Computed values

Within r2SCAN+U shifted to the HSE06 gap, Na3Ni3AsO8 in No. 2 is found to have a refractive index at 589 nm (nearly perpendicular to the ab plane) of 1.99, a refractive index at 589 nm (at 18° from b) of 2.62 and a refractive index at 589 nm (at 13° from a) of 3.42.

Within r2SCAN+U shifted to the HSE06 gap, CoMnCrO4 in No. 74 is found to have a refractive index at 589 nm (along a) of 2.40, a refractive index at 589 nm (along b) of 2.42 and a refractive index at 589 nm (along c) of 2.39.

CsKGeS3 in No. 12 was studied in r2SCAN+rVV10 shifted to the HSE06 gap, where its refractive index at 589 nm (along b) equals 1.94, its refractive index at 589 nm (at 11° from a) equals 2.05 and its refractive index at 589 nm (at 49° from c) equals 2.07.

Measurements on NiAl2O4 (Fd-3m) find a refractive index of 1.875 (at 589 nm). nickel aluminum oxide in No. 8 was studied in r2SCAN+U shifted to the HSE06 gap, where its refractive index at 589 nm (at 15° from c) equals 1.80, its refractive index at 589 nm (along b) equals 1.81 and its refractive index at 589 nm (at 15° from a) equals 1.81.

C9H18O5 in No. 4 was studied in r2SCAN+rVV10 shifted to the HSE06 gap, where its refractive index at 589 nm (along b) equals 1.61, its refractive index at 589 nm (at 38° from c) equals 1.62 and its refractive index at 589 nm (at 39° from a) equals 1.63.

Within r2SCAN shifted to the HSE06 gap, ordered Cs2Cd0.5Zn0.5Sn in No. 12 is found to have a refractive index at 589 nm (along b) of 2.78, a refractive index at 589 nm (at 10° from c) of 3.80 and a refractive index at 589 nm (at 11° from a) of 3.56.

Within r2SCAN+rVV10 shifted to the HSE06 gap, C15H16O2 in No. 4 is found to have a refractive index at 589 nm (at 24° from c) of 1.67, a refractive index at 589 nm (at 38° from a) of 1.70 and a refractive index at 589 nm (along b) of 1.71.

Tl3PuS3 in P21/m was studied in r2SCAN+rVV10 shifted to the HSE06 gap, where its refractive index at 589 nm (at 22° from a) equals 2.83, its refractive index at 589 nm (along b) equals 2.93 and its refractive index at 589 nm (at 29° from c) equals 2.94.

KLi2Np3S8 in No. 160 was studied in r2SCAN+rVV10 shifted to the HSE06 gap, where its refractive index at 589 nm (across c) equals 2.69 and its refractive index at 589 nm (along c) equals 2.41.

NiV2O6·4H2O in No. 15 was studied in r2SCAN+U shifted to the HSE06 gap, where its refractive index at 589 nm (at 29° from a) equals 1.85, its refractive index at 589 nm (at 51° from c) equals 1.93 and its refractive index at 589 nm (along b) equals 1.96.

Within r2SCAN+rVV10 shifted to the HSE06 gap, InPSe2S2 in No. 1 is found to have a refractive index at 589 nm (at 40° from c) of 2.58, a refractive index at 589 nm (at 38° from a) of 2.67 and a refractive index at 589 nm (at 53° from b) of 2.72.

Tl5AtF8 in No. 82 was studied in r2SCAN shifted to the HSE06 gap, where its refractive index at 589 nm (across c) equals 2.02 and its refractive index at 589 nm (along c) equals 1.94.